formula, space group, case, functional, remark, result
Ni₂CuSn, I4/mmm, -, rev-vdW-DF2, -, enthalpy of formation -0.15 eV/atom
Ti2TaW3, P3m1, -, LDA, doubtful: it includes the strain energy of another functional's geometry, enthalpy of formation -0.05 eV/atom
SrLa₂SnO₆, R-3, -4.5% uniaxial strain along [11-20], HSE06, -, calculated minimum direct band gap 5.962 eV
Ir₃Zn, Cmmm, -, HSE06, without LO-TO splitting, top zone-centre optical mode 218 cm⁻¹